Calculated properties

* monoclinic ordered Sb2Se0.5Te2.5 (space group Cm), neutral tellurium monovacancy (site 2 of 5), supercell size: 30 atoms: DFT (LDA) calculated width of the largest electronic gap close to EF 0.267 eV, calculated E_LUMO − E_HOMO 0.267 eV